When a Zr substitutional on W (Zr_W) in monoclinic WMgO4 (1 in 4) is calculated with mBJ, the net spin moment of the cell is 2 μB and the largest spin moment on one atom is 0.762 μB. We ran GGA-PBEsol on a neutral missing Rb atom (v_Rb) in Rb2SiH5F (space group I4mm) (36-atom cell, from the pure elements) and found that its formation energy is 3.43 eV. When InGaF6 (space group R-3) is calculated with HSE, the calculated smallest direct gap is 6.909 eV. When Cd substituting for In (site 2 of 3) in In3Al4As5Sb2 (space group Cm) (1 in 9) is calculated with DFT-LDA (remark: doubtful: it includes the strain energy of another functional's geometry), the substitution energy is 0.76 eV. When Ni4CoFe5(110) surface (space group P4/mmm) (5.2 Å film) is calculated with GGA-PBEsol, the work function is 4.79 eV. When CsLiHgSe2 (space group I-4m2) is calculated with SOGGA, the calculated widest gap near the Fermi level is 0.912 eV and the calculated gap between filled and empty levels is 0.912 eV. We ran r2SCAN+rVV10 on a Cu substitutional on Ir (Cu_Ir) (next to 2 In and 10 Ir) in InIr8 (space group I4/mmm) (1 in 24) and found that its density of states within about 0.4 eV of the Fermi level is 1.062 states/eV per atom. When the (001) surface of RhNi5Cu6 (space group P2/m) (18.4 Å film) is calculated with HSE, the calculated band gap is 0.00 eV. We ran Stillinger-Weber (force field) on ZnCd3STe3 (space group Amm2) and found that its shear modulus (Hill average) is 22.20 GPa, its Young's modulus (Hill average) is 58.05 GPa, its Poisson's ratio (Hill average) is 0.307, its longitudinal speed of sound in a polycrystal is 3.751 km/s, its transverse speed of sound in a polycrystal is 1.978 km/s and its elastic Debye temperature is 212.1 K. When the (11-20) surface of YGaGe (space group P3m1) (4.1 Å film) is calculated with DFT-LDA, the work function is 4.40 eV. We ran HSE on a Sb substitutional on Ti (Sb_Ti) in gamma AlTi (1 in 16) (remark: doubtful: it includes the strain energy of another functional's geometry) and found that its substitution energy is 0.89 eV. When a film, in (0001) orientation, of Cu3Pd3Cr (about 11 Å thick (on the ordered crystal's own axes)) is calculated with HISS (remark: not the ground state), the density of states within about 0.2 eV of the Fermi level is 0.274 states/eV per atom, the spin polarisation near the Fermi level is 13.76 % and the largest spin moment on one atom is 3.976 μB.